Computed values

| crystal | space group | theory | atomic volume [Å^3/atom] |
|---|---|---|---|
| La4H8Br3Cl | Pm | r²SCAN+D3(BJ) | 18.2 |